Calculated properties

tetragonal Be<sub>3</sub>MgSe<sub>4</sub> (I-42m, #121), temperature: 300; Boltzmann equation in r2SCAN; mean κ<sub>lat</sub> at room temperature obtained by solving the phonon Boltzmann equation with r2SCAN force constants 26.52 W/mK; lowest directional κ<sub>L</sub> at room temperature (r2SCAN) 25.5 W/mK; ratio of largest to smallest principal lattice thermal conductivity at room temperature from the phonon Boltzmann equation at the r²SCAN level 1.06; mean ratio of phonon line width to phonon frequency at room temperature (DFT-BTE, r2SCAN) 0.59 %; relative coherence contribution to the lattice thermal conductivity at room temperature (BTE, r2SCAN) 0.45 %
monoclinic HgSe<sub>3</sub>Zn<sub>2</sub> (Cc, #9), bands: hse06, direction: fastest, kelvin: 300, field: 100, length: 50, deformation: 2; ensemble Monte Carlo (on r2SCAN's valleys corrected by HSE06, with an input set by hand) (remark: with an input chosen by hand); peak electron drift velocity 1.69 10⁷ cm/s; field E at which electron v<sub>d</sub> reaches 90% of v<sub>max</sub> 15 kV/cm; field strength at which the electron drift velocity v<sub>d</sub> peaks 20 kV/cm; drop in electron drift velocity from its peak to its value at twice the peak field 32 %; electron drift velocity under an applied field of 100 kV/cm 0.63 10⁷ cm/s; mean electron energy ⟨E⟩ (F = 100 kV/cm) 1.036 eV
Hg2Si3S8 (P-4); r2SCAN+rVV10; shear modulus G 17 GPa; Young's modulus 46 GPa
triclinic Ca<sub>4</sub>F<sub>3</sub>O<sub>24</sub>Pb<sub>3</sub>Ta<sub>5</sub>Ti<sub>3</sub> (P1, #1); HSE06; calculated bandgap 3.61 eV
orthorhombic MgO<sub>4</sub>SiV (Imma, #74); r2SCAN+U; calculated min. direct gap 3.19 eV
monoclinic Ca<sub>4</sub>NiO<sub>5</sub> (C2/m, #12), (101) surface; r2SCAN; specific surface energy 0.77 J m⁻²
orthorhombic Au<sub>2</sub>Pd<sub>7</sub>Sc<sub>3</sub> (Cmmm, #65); r2SCAN+rVV10; bulk modulus B<sub>0</sub> 169 GPa
Al2MoO6 (P42/mnm); r2SCAN; bulk modulus B<sub>0</sub> 234 GPa